DFT results

crystal, method, C33 [GPa], C44 [GPa], C66 [GPa]
alpha-germanium monotelluride, BEEF-vdW, 22.8, 18.3, 27.1